Pb2O3 (space group Pnma), (001) surface, 8.8 Å film by DFT-PBEsol → surface energy 0.66 J/m^2
Heusler TiPd2Al (space group Fm-3m), (110) surface, 19.7 Å film by HISS (remark: doubtful: it includes the strain energy of another functional's geometry) → surface energy 1.58 J/m^2